Computed values

Task: estimate the DFT-PBE result for monoclinic AlInGa2Zn2O8 (C2/m, monoclinic).
Answer: mean electron effective mass 0.23 electron masses